Crystal, Symmetry, System, Functional, Remark, Result
diffusion of cobalt atoms along the Σ9 coincidence-site-lattice symmetric tilt boundary (114)[11̄0] in fcc copper, -, -, PBEsol, the same calculation in r2SCAN missed its lab check, segregation energy from its most stable site in bulk Cu (negative if bound) 0.02 eV
the reaction Si3H8* → SiH3SiH2* + SiH3* on Ni/Si-terminated NiSi(111) precovered with 1.9 dmap per nm², -, "1.54 nm² cell, dmap: 1-dimethylamino-2-propoxide", r2SCAN+rVV10//rev-vdW-DF2, "the same calculation in rev-vdW-DF2 missed its lab check on clean surfaces' barriers; the layer has a lower arrangement that the search missed; getting through the layer probably has a higher barrier; only an estimate, as no saddle converged", reverse activation barrier from the separately adsorbed products 1.91 eV; energy of the transition state relative to the gas-phase reactant -0.15 eV
hexagonal GaN, -, "Zn–Mg defect pair (Zn_Ga–Mg_Ga), charge -1, spin 1/2, about C1 symmetry, nucleus: N with 2 Ga at 1.92 to 1.93 Å, 1 Zn at 2.06 Å and 1 Mg at 2.10 Å, with the most spin", HSE06, -, isotropic ¹⁴N hyperfine coupling a 19.9 MHz; axial ¹⁴N hyperfine coupling b (A∥ = a + 2b) 29.5 MHz; quadrupole coupling eQVzz/h of ¹⁴N 4.30 MHz; field-gradient asymmetry η 0.40; net spin on the atom (in its Voronoi cell) 0.623 electrons; net s spin on the atom (in its PAW sphere) 0.015 electrons
the gas-phase oxidative addition Mo(C6H6)(CO)2 + SiH2Cl2 → Mo(SiH2Cl)(C6H6)Cl(CO)2, -, -, ωB97X-D3(BJ), -, Hirshfeld charge on the Mo in the first reactant 0.32 e; Si-Cl distance (reacting bond in the second reactant) 2.04 Å; Si-Cl Mayer bond order (reacting bond in the second reactant) 1.18; Hirshfeld charge on the Si in the second reactant 0.35 e
"Mo(110), with half a layer of O in threefold hollows (2×1)", -, "band of the in-plane vibration of H bonded to three Mo (mixed with the up-and-down vibration of H bonded to three Mo; the higher in wavenumber of 2 such; one mode per cell) at the reacting site after the step H2O → OH* + H* (H2O dissociates at a bond to H), 1.1 nm² cell", r2SCAN+rVV10, not checked against measurements; the product may have lower forms, "infrared intensity (per cell, field normal to the surface) 1.0 km/mol"
orthorhombic Ir1 Si1, Pnma, "vacancy-mediated Au diffusion, substitutional on the Si site, paired with a Si vacancy, b < a < c setting", PBEsol on r2SCAN geometries, not checked against measurements, solute-vacancy binding energy (positive if they attract) 0.43 eV
Nb, Im-3m, Li on Nb's site, RPBE on r2SCAN geometries, not checked against measurements, solution energy (against bulk Li) 1.27 eV
"elementary step Si₃H₈* → SiH₃SiHSiH₃* + H* on RuSi(110) (CsCl structure, Ru/Si termination) precovered with 12.3 O nm⁻²", -, slab cell with a surface area of 0.97 nm², harmonic transition-state theory on rev-vdW-DF2, "this method missed its lab check on clean surfaces' barriers; the layer has a lower arrangement that the search missed; the barrier may be too high, as the path starts above the reactants' lowest state; the surface itself rearranges; counts from the reactant's rearranged layer; the top may be too high, as its layer is in a higher form than the reactant's; the search may have missed a lower arrangement of the layer; may include a further rebuilding of the surface; a lower path, on which other bonds change too, may exist; any barrier to entering the layer is left out", "log10 of the reaction probability per collision from the gas (300 °C, if the layer doesn't block it) -6.1"
single Ga adatom on clean GaAs(110), -, -, transition-state theory on r2SCAN+rVV10, "this method missed its lab check on barriers; only a scale, as the barrier is under 3 kT", rate per path of hopping in the easiest direction (400 °C) 1.4e+11 s⁻¹
amorphous In-Zn oxide (In:Zn = 2:1), -, "O atom (bonded to 3 In at 2.08 to 2.14 Å), defect-free, quenched sample 4", HSE06 on r2SCAN geometries, such values missed their lab check; a learned potential made the glass, quadrupole coupling C_Q of ¹⁷O 5.75 MHz
"antipolar orthorhombic (Pbca) ZrO₂ doped with 6.25 cat.% Eu, charge-compensated by oxygen vacancies on 1.56% of the O sites", -, "σ = 0, single SQS configuration, Zr₃₀Eu₂O₆₃", r2SCAN+rVV10, -, mean Bader charge of Eu 2.20 e; mean Bader charge of Zr 2.69 e; mean Bader charge of O -1.35 e
an N vacancy near the interface of pseudomorphic Al0.25Ga0.75N on GaN(0001), -, "0.9 Å into the GaN from interface 2, the N face, (000-1), of GaN against Al0.25Ga0.75N, total charge +2, reaction: H in the N vacancy → the vacancy + H on a nearby anion", HISS, one path at one site in one model; not checked against measurements, forward barrier 2.57 eV; reverse barrier 1.00 eV; reaction energy (final less initial state) 1.56 eV
"amorphous multicomponent oxide with In, Ga and Zn cations in a mole ratio of 3:1:1", -, "In atom (with a share of the trapped electrons; neighbours O at 2.10, 2.13, 2.21 and 2.22 Å; nearest metal Zn at 3.00 Å; 1.62 Å from the defect) at an O vacancy (charge 0; the missing O was bonded to 2 In and 2 Zn; nearest metals In at 1.6 Å, In at 1.8 Å, Zn at 2.3 Å, Zn at 2.5 Å and Zn at 3.2 Å)", r2SCAN, "such values missed their lab check, which had only other elements; a learned potential made the glass; includes a lasting rearrangement of the glass; the sign means little, as η is near 1", quadrupole coupling C_Q of ¹¹⁵In 91 MHz; field-gradient asymmetry η 0.98
the gas-phase dissociative ionization e⁻ + Hf(OMe)4(thf) → Hf(OMe)4⁺ + THF + 2 e⁻, -, thf: tetrahydrofuran, B2GP-PLYP-D3(BJ)//ωB97X-D3(BJ), not checked against measurements, thermochemical threshold energy at 0 K 9.78 eV
amorphous phase of TiO₂, -, "reaction Ti-O + HBr → Ti-Br + H-O of one molecule with one Ti-O bond, at a single typical bond 1.77 Å long, where the attacked titanium has 6 Ti–O bonds and the leaving oxygen has 2 O–Ti bonds 155° apart, ahead of the molecule's arrival", r2SCAN+rVV10, a learned potential made the glass, Bader charge of the attacked Ti 2.29 e; Bader charge of the leaving O -1.10 e
gaseous LaEt2(OH), -, name: diethyl(hydroxo)lanthanum, ωB97M-V without VV10//ωB97X-D3(BJ), not checked against measurements, mean static electronic polarizability 15.8 Å³
germanium impurity at the (112̄2)[11̄00] symmetric tilt boundary in hexagonal close-packed ruthenium, -, "solute swapped for a Ru atom 1.2 Å from the plane of the boundary, one per 0.95 nm² of boundary area", r2SCAN, this method missed its lab check, segregation energy from a substitutional site in bulk Ru (negative if bound) -0.36 eV
cubic BAs, F4̄3m, "vacancy–Zr defect pair (V_B–Zr_B), lowest-energy structure on the migration pathway", r2SCAN, a rival form or path lies close; not checked against measurements, "relaxation volume (charge -2, Fermi level at the valence band top) 17.6 Å³; relaxation volume (charge -2, Fermi level at the conduction band bottom) 19.9 Å³"
CH₂C(CH₂)NH₂* → CH₂C(CH₂)NH* + H* on Al/Cu-terminated η2-CuAl(001) (axes b < c < a), -, -, optB88-vdW//rev-vdW-DF2, not checked against measurements, reaction energy (each species adsorbed separately) -0.50 eV
one S atom on suspended monolayer hexagonal BN with a 21.8° tilt boundary composed of pentagon and heptagon rings that has B–B bonds, -, "the two faces of the relaxed defect are inequivalent, one labelled upper", rev-vdW-DF2 on r2SCAN+rVV10 geometries, barely checked against measurements; a lower site may be missing, "binding energy (at its deepest site, against the free atom, positive if bound) 3.60 eV; energy relative to an adatom on the pristine sheet (at its deepest site) -2.63 eV"
H-terminated Si(110) (one H per surface Si atom), -, "etch step (*Si)Si(OH)3 + H2O(g) + NH3(g) → *SiH + NH3(g) + Si(OH)4(g) (H2O breaking the last Si-Si back bond, with NH3 as the proton's relay; once the site has reacted with 2 H2O), A_cell = 1.25 nm²", r2SCAN+rVV10, "its k-points omit Γ, so the gap may be too wide; may include the relief of strain in an etched pit", "highest occupied level of the slab (after the step, with any gaseous product gone, relative to vacuum) -5.35 eV; lowest unoccupied level of the slab (after the step, with any gaseous product gone, relative to vacuum) -3.23 eV"
(101) surface of α-cristobalite SiO₂ with 4.9 Q³ silanols/nm², -, "band of the bend of OH bonded to Si (mixed with the Si-O stretch of OH bonded to Si; motion of the slab's own bonds; 5 modes per cell) at the reacting site after the step O-SiMe3* + Al2Me6 → O-Al2Me5* + SiMe4 (earlier: SiMe3(NMe2) binds at O-H and loses NMe2 as HNMe2), 1.6 nm² per periodic cell", PBEsol, such values missed their lab check in r2SCAN+rVV10; the product may have lower forms, harmonic wavenumber (intensity-weighted mean) 872 cm-1
the gas-phase dissociative electron attachment e⁻ + WCl4(OiPr)2 → WCl3(OiPr)2⁻ + Cl, -, -, PBE0-D3(BJ)//ωB97X-D3(BJ), not checked against measurements, thermochemical threshold energy at 0 K 0.48 eV
amorphous In-Ga-Zn oxide (In:Ga:Zn = 3:2:1), -, "O atom (bonded to 2 In and 1 Ga; 3.17 Å from the defect) at an O vacancy (charge +2; the missing O was bonded to 3 In and 1 Ga; nearest metals In at 2.3 Å, In at 2.4 Å, Ga at 2.4 Å, In at 2.5 Å and Ga at 3.7 Å)", r2SCAN, such values missed their lab check; a learned potential made the glass, quadrupole coupling C_Q of ¹⁷O 5.23 MHz; field-gradient asymmetry η 0.77
4H-SiC, P6₃mc, "substitutional Be on the C site (Be_C), 4H polytype, charge -1, spin 1/2, on the quasi-cubic site of C, about Cs symmetry, nucleus: C with 4 Si at 1.88 to 1.92 Å, 3.08 Å from the atom with the most spin, mean of 2 alike", r2SCAN on HSE06 geometries, in a test radical the isotropic part was over 25% off the all-electron value, isotropic ¹³C hyperfine coupling a 34.6 MHz; axial ¹³C hyperfine coupling b (A∥ = a + 2b) 8.78 MHz
a-Si₃N₄ surface model with 4.3 NH₂ sites and 4.3 NH sites per nm², -, "etch step (*N)3SiF + HF(g) + HF(g) → (*N)2SiF2 + *NH + HF(g) (HF breaking the Si-N back bond, with a second HF as the proton's relay), 1.16 nm² slab cell, reaction at the Si with starting bonds of 1.61 Å to F and 1.74, 1.74 and 1.75 Å to N, of which the 1.74 Å one is cleaved", transition-state theory on RPBE//r2SCAN+rVV10, "r2SCAN+rVV10 missed its lab check on barriers; a barrierless path may exist; a higher saddle may lie on the way; a lower path may exist; a proton is already shared or passed in the adsorbed state; its edge-sharing tetrahedra may be unusually reactive; one patch of a glass that a learned potential made; one site of one small amorphous model; the surface is metastable, as it has a lower form", "log10 of the rate constant of crossing the barrier in s⁻¹ (from the adsorbed state, 25 °C) -24.6; log10 of the rate constant of crossing the barrier in s⁻¹ (from the adsorbed state, 250 °C) -8.4; log10 of the rate constant of crossing the barrier in s⁻¹ (from the adsorbed state, 600 °C) 0.3"
the gas-phase ligand exchange GaH(C2H5)2 + SiH4 → GaH2(C2H5) + SiH3CH2CH3, -, -, transition-state theory with Eckart tunneling on CCSD(T)//ωB97X-D3(BJ), "not checked against measurements; its basis overbinds saddles with such heavy atoms, so the barrier is probably too low", "log10 of the rate constant in cm³ molecule⁻¹ s⁻¹ (100 °C, high-pressure limit) -30.3; log10 of the rate constant in cm³ molecule⁻¹ s⁻¹ (200 °C, high-pressure limit) -26.9; log10 of the rate constant in cm³ molecule⁻¹ s⁻¹ (300 °C, high-pressure limit) -24.6; log10 of the rate constant in cm³ molecule⁻¹ s⁻¹ (400 °C, high-pressure limit) -23.0"
"fluorinated monoclinic HfO2(-111), with 18.3 F per nm²", -, "ligand transfer F* + AlCl(CH3)2 → CH3* + AlFCl(CH3), which hands CH3 to a top Hf atom (originally bonded to 5 F and 3 O), 1.31 nm² cell", rev-vdW-DF2//r2SCAN+rVV10, "not checked against measurements; other bonds change too; the starting site has a lower form; the surface is metastable, as it has a lower form", reaction energy (from the most strongly bound state found to the separated products) 1.90 eV
amorphous Ga-Zn-O with Ga:Zn = 1:5, -, "Zn atom (bonded to 4 O; 3.14 Å from the defect) at interstitial H (charge +1; as a hydroxyl; nearest metals Zn at 2.3 Å, Zn at 2.4 Å, Zn at 2.4 Å, Ga at 2.6 Å and Zn at 3.1 Å)", HSE06 on r2SCAN geometries, "such values missed their lab check; a learned potential made the glass; includes a lasting rearrangement of the glass; the sign means little, as η is near 1", quadrupole coupling C_Q of ⁶⁷Zn -18.2 MHz
monoclinic ZrO₂ of space group P21/c doped with Sc at a 6.25% cation-site fraction and H at a 3.12% anion-site fraction, -, "σ = 0, single SQS configuration, Zr₃₀Sc₂O₆₂H₂", HSE06, not checked against measurements, theoretical band gap (counting any defect levels) 5.42 eV
F/Pd(111) with 15.3 F atoms nm⁻² adsorbed on the originally clean surface, -, "removal of one surface atom as PdF2(g), 0.79 nm² slab cell", rev-vdW-DF2//r2SCAN+rVV10, "not checked against measurements; a rebuilt layer, which a real surface needn't reach; an upper bound; its electronic state is in doubt; r2SCAN+rVV10's magnetism here may be an artefact", "removal energy (at the easiest site found, with any ligands taken from the surface) 3.11 eV"
"amorphous multicomponent oxide with In, Ga and Zn cations in a mole ratio of 1:4:1", -, "O atom (bonded to 1 In and 2 Ga; 3.99 Å from the defect) at interstitial H (charge +1; as a hydroxyl; nearest metals Ga at 2.3 Å, Zn at 2.4 Å, Zn at 2.4 Å, Ga at 2.7 Å and Ga at 3.0 Å)", LAK on r2SCAN geometries, such values missed their lab check; a learned potential made the glass, quadrupole coupling C_Q of ¹⁷O 5.22 MHz